First-principles data

When tetragonal Au4Nb [I4/m, #87] is calculated with PET-OMat-S (machine-learned potential), the volume is 18 Å³ per atom.

When tetragonal CaCo4In6 [I-42m, #121] is calculated with DFT (r2SCAN), the volume is 20 Å³ per atom.